{"compound": "thermal ALD of cobalt films on Co(0001) from Co(CO)3(NO), with O2 as the second reactant", "system": "doses: 10 Pa for 2 s then 100 Pa for 10 s, with 5 s purges", "method": "a mean-field microkinetic model on optB88-vdW//rev-vdW-DF2 (worse than guessing on published processes)", "remark": "this model missed its lab check; the growth of metal is probably false, as such processes give oxides; the model has no sink for the precursor's carbon, so any that stays limits growth; unlimited, CVD-like growth from an endless supply of gas, with solid Co3O4 favoured", "net Co GPC at 200 °C [atoms/nm²]": 0.20}
{"compound": "thermal ALD of CoSi2 on Si-terminated CoSi2(111) from CoCl2, then SiH4", "system": "doses: 10 Pa for 2 s then 100 Pa for 10 s, with 5 s purges", "method": "a mean-field microkinetic model on r2SCAN+rVV10//rev-vdW-DF2 (worse than guessing on published processes)", "remark": "this model missed its lab check; growth may be false or begin too cold, as the functionals may put it too far downhill; growth from the precursor alone may be false; some by-products' volatility is assumed; saturation is unsure, as dense layers rebuild the surface; self-limited growth; the amount may depend on the film's assumed reach; growth that counts as self-limited may still rise with the dose", "net Co GPC at 400 °C [atoms/nm²]": 30, "net Si GPC at 400 °C [atoms/nm²]": 60}